Computed values

| Compound | Space group | Case | Functional | Remark | Result |
|---|---|---|---|---|---|
| YBiSb<sub>4</sub>O<sub>8</sub>BrCl | I4mm | - | HSE06 | doubtful: it includes the strain energy of another functional's geometry | formation energy -1.62 eV/atom |
| (110)-oriented Ru<sub>4</sub>Ni surface | Immm | 8.6 Å thick | LDA | - | density of states within about 0.2 eV of the Fermi level 1.430 states/eV per atom |
| LaPtGe3 | P2/m | (100) surface, 17.0 Å film | PBEsol | - | surface energy 1.18 J/m2 |
| hexagonal Nb₂WCN₂ | #187 | - | OFR2 | - | density of states within about 0.2 eV of the Fermi level 0.261 states/eV per atom |
| Ti6AuAs2 | P31m | neutral C interstitial, 27-atom cell | r2SCAN-L | - | density of states within about 0.4 eV of the Fermi level 0.737 states/eV per atom |
| Mo2CoNi2Si4 | P-3m1 | (10-10) surface, 13.0 Å film | HSE06 | - | density of states within about 0.2 eV of the Fermi level 0.430 states/eV per atom |
| Pb<sub>5</sub>S<sub>3</sub>Se<sub>2</sub> | C2/m | - | LDA | doubtful: the gap is so narrow that the bands may be inverted | hole mass (harmonic mean over directions) 0.106 m_e |
| NaPbIrH<sub>6</sub> | F-43m | Sb replacing Pb, 1 in every 4 substituted | AM05 | - | net spin moment of the cell 0.926 μB; largest spin moment on one atom 0.218 μB |
| AuTlS2 | P4/mbm | Co substituting for Au, 1 in 8 | r2SCAN+rVV10 | - | net spin moment of the cell 1.926 μB; largest spin moment on one atom 1.702 μB |
| AsS2 | - | neutral S vacancy (next to 1 S) in a sheet, 30-atom cell | vdW-DF2 | - | ionization energy 5.77 eV |
| V<sub>5</sub>W<sub>3</sub>Pd<sub>4</sub> | I4mm | - | PBEsol | - | volume 14.2 Å³/atom |
| GaAl4P2As3 | R3m | - | PET-OMAD-S (machine-learned potential) | - | elastic constant C44 33.45 GPa; Poisson's ratio (Hill average) 0.275; Vickers hardness (empirical estimate) 5.794 GPa; longitudinal speed of sound in a polycrystal 5.920 km/s; transverse speed of sound in a polycrystal 3.297 km/s; elastic Debye temperature 391.0 K |
| Ti<sub>3</sub>In<sub>2</sub> | - | (10-11) film, parent-cubic {411} orientation, thickness of about 8 Å, with replacement of the outermost indium by thallium | HSE06 | - | computed band gap 0.00 eV |
| Mg<sub>2</sub>ZrRh | C2/m | neutral Rh vacancy, supercell of 32 atoms | vdW-DF-cx | - | density of states within about 0.4 eV of the Fermi level 0.638 states/eV per atom |
| LaIn | - | (110) film, about 14 Å thick, with Ga for the outermost In | AM05 | - | density of states within about 0.2 eV of the Fermi level 0.886 states/eV per atom |
| (100)-oriented MgRh<sub>2</sub>Zn<sub>2</sub> surface | P4/mbm | 3.4 Å thick | PBEsol | - | work function 4.34 eV |